Calculated properties

low-cristobalite SiO₂(101) carrying 4.9 surface-bound Cl per nm², reaction BuSH → SBu* + H* (by S-H scission, opening one of the surface's Si-O bonds; BuSH = butanethiol), 1.63 nm² cell
functional: r2SCAN+rVV10
q_Bader of the reacting O atom at the transition state: -1.52 e
q_Bader of the reacting Si atom at the transition state: 3.11 e
q_Bader of the reacting S atom at the transition state: -0.67 e
q_Bader of the reacting H atom at the transition state: 0.59 e